DFT results

AM05 gives Ta4Nb4NiPd3 in I4mm (at 6 GPa) a DOS near EF (about ±0.4 eV) of 0.748 states/eV per atom. DFT-PBEsol predicts that Cd2SSe in I41/amd has a DOS near EF (about ±0.4 eV) of 0.279 states/eV per atom.